Simulation summary

| formula | space group | system | method | remark | result |
|---|---|---|---|---|---|
| C$_4$HfTa$_3$ | Pm$\bar{3}$m | - | PBEsol | - | electrical resistivity at 300 K 16 micro-ohm cm |
| Ba$_2$Zn$_3$ | R$\bar{3}$m | - | PBEsol | - | density of states within about 0.2 eV of the Fermi energy 1.085 states/eV per atom; Hill-averaged shear modulus G$_H$ 5.75 GPa; Hill Young's modulus E$_H$ 16.01 GPa; single-crystal elastic constant C11 37.47 GPa; single-crystal elastic constant C12 19.63 GPa; single-crystal elastic constant C13 22.51 GPa |
| BaFeP$_2$Rh | I$\bar{4}$m2 | - | TPSS | - | density of states within about 0.2 eV of the Fermi energy 0.441 states/eV per atom |
| cubic spinel CdO$_4$V$_2$ | - | - | r²SCAN | not the ground state | calculated energy band gap 0.0 eV |
| As$_2$BaCu$_2$ | P4/mmm | lattice parameters set to BaPd$_2$As$_2$ values | HSE06 | - | lowest zone-center optical phonon frequency (negative if imaginary) 68.19 cm^-1 |
| Ag$_2$GaS$_4$Sc | I$\bar{4}$ | - | PBEsol | - | single-crystal elastic constant C13 63.51 GPa; single-crystal elastic constant C33 86.84 GPa; single-crystal elastic constant C44 15.34 GPa; Poisson's ratio (Voigt–Reuss–Hill average) 0.410; longitudinal wave speed c$_L$ in a polycrystal 4.477 km/s; shear sound speed (polycrystalline) 1.747 km/s |
| AsCs$_2$In | Amm2 | - | r²SCAN | - | m$_h$* (harmonic average over directions) 1.372 m_0 |
| HfK$_2$NbO$_6$ | Fm$\bar{3}$m | - | rSCAN | - | density of states within about 0.2 eV of the Fermi energy 0.507 states/eV per atom |
| Zn5Ag | P4/mmm | - | HISS | without LO-TO splitting | highest phonon wavenumber at q = 0 (without LO–TO splitting) 174 cm^-1 |
| MgNb$_2$Ru$_3$ | P4/mmm | - | r²SCAN | - | heat of formation -0.4 eV atom⁻¹ |
| GeMn$_2$SnSr$_2$ | Imma | - | rev-vdW-DF2+SOC | not the ground state | magnetization M 1.2 μ_B/atom |
| LiRuSiTa | F$\bar{4}$3m | - | LDA | - | atomic volume 13 A^3/atom |
| LaScO3 | R3c | - | SOGGA | - | heat of formation -3.6 eV atom⁻¹ |
| ScGaAl2N4 | Cmmm | - | PBEsol | - | calculated min. direct gap 2.196 eV |
| Li$_3$NbS$_3$Te | R3m | (0001) in-plane biaxial strain of -2% | PET-OMat-S (machine-learned potential) | - | energy relative to the unstrained structure 1.109 meV/atom; mean in-plane normal stress in the tension-positive convention -0.297 GPa |
| Mg$_4$Se$_2$SnTe$_3$ | R3m | (0001) in-plane biaxial strain of +2% | PET-OMat-S (machine-learned potential) | - | atomic volume 26 A^3/atom |